cotunnite-type H₂Sr | G0W0@r2SCAN (with r2SCAN's spin-orbit coupling added) | calculated least direct gap by G0W0 with spin-orbit coupling 6.12 eV | calculated excess of the least direct gap over the band gap by G0W0 with spin-orbit coupling 0.79 eV
tetragonal Be₂CuNi [P4/mmm] | r2SCAN meta-GGA | magnetic moment 0.00 μB per atom
orthorhombic AlB₂ScTi [Amm2] | r2SCAN meta-GGA | phonon-limited resistivity at 300 K along the best direction in r2SCAN 18.82 μΩ cm | ratio of the highest to the lowest resistivity by direction in r2SCAN 1.68 | phonon-limited resistivity at 77 K by Ziman's formula in r2SCAN 1.45 μΩ cm | rise of the phonon-limited resistivity with temperature at 300 K 0.48 % per K | Drude lifetime of the electrons at 300 K in r2SCAN 15.8 fs | plasma energy in r2SCAN 3.49 eV
monoclinic CaGe₂O₅ | HSE06 hybrid DFT | calculated band gap 4.73 eV
orthorhombic La₄PtZn [Pmn2₁] | r2SCAN meta-GGA | phonon-limited resistivity at 300 K 215.3 μΩ cm
TmOCl [R-3m] | vdW-DF-cx | volume 18.5 Å³ per atom
Cs2NaSbF6 [Fm-3m] | r2SCAN meta-GGA | calculated band gap 4.62 eV
D019 MoRh₃ | anisotropic Eliashberg theory in PBEsol | superconducting temperature by anisotropic Eliashberg theory 0.6 K
monoclinic O₆Pb₂SbTm [C2/c] | r2SCAN meta-GGA | density 9.41 g/cm³ | energy above competing phases 17 meV/atom
orthorhombic AsOsSb [Pmn2₁] | HSE06 hybrid DFT | calculated band gap 1.08 eV
chalcopyrite-type LiN₂P | HSE06 hybrid DFT | magnetic moment 0.00 μB per atom
tetragonal GaLiO₄Ti [P4₁22] | at 0 K, r2SCAN | largest clamped Pockels coefficient r 0.43 pm/V | clamped n³r in the best direction 3.9 pm/V | largest clamped n³r over the permittivity along the field 0.26 pm/V
BiInO3 [Pnma] | r2SCAN meta-GGA | density-of-states mass of the electrons 1.10 mₑ | electron mass in the lightest direction 0.50 mₑ | electron mass in the heaviest direction 0.85 mₑ | electrons' distance to the next band at their edge 0.98 eV | density-of-states mass of the holes 5.50 mₑ | hole mass in the lightest direction 2.54 mₑ
orthorhombic AlCaIn [Pnma] | r2SCAN meta-GGA | volume 24.7 Å³ per atom
tetragonal AlSi₃Sr [I4mm] | r2SCAN meta-GGA | density 3.25 g/cm³ | energy above competing phases 154 meV/atom | cohesive energy 4.03 eV/atom | states at Fermi level 0.26 per eV per atom
Cs4Ge2BrCl7 [Cm] | r2SCAN+rVV10 | density 3.44 g/cm³ | energy above competing phases 25 meV/atom | cohesive energy 3.31 eV/atom
monoclinic ordered HgMo₂Te₁.₅Se₂.₅ [Pm] | r2SCAN+rVV10 | static dielectric constant 15.1
trigonal Cl₂LiNSr₂ [P3̄m1] | an independent-particle absorption spectrum (r2SCAN, shifted to HSE06's gap) | birefringence at 589 nm 0.008 | refractive index at 589 nm 2.02 | calculated height of the onset of absorption above the band gap 0.01 eV
trigonal FOY | HSE06 hybrid DFT | magnetic moment 0.00 μB per atom
trigonal O₆PmSbTi [P312] | DFT (PBEsol) | mean linear thermal expansion at 300 K in the full quasi-harmonic approximation by PBEsol 4.1 10⁻⁶/K | spread of the thermal expansion among the three axes at 300 K by PBEsol 1.2 10⁻⁶/K
orthorhombic AsGeP [Cmc2₁] | r2SCAN+rVV10 | formation energy -0.03 eV per atom
tetragonal ordered AcHg₀.₅Cd₀.₅InGa₂ [P4̄m2] | r2SCAN meta-GGA | volume 24.2 Å³ per atom
hexagonal PaRuSn [P6̄2m] | r2SCAN, from the Fermi surface | mean plasma frequency 1.79 eV
rhombohedral BiCsS₂ [R3̄m] | r2SCAN+rVV10 | formation energy -0.94 eV per atom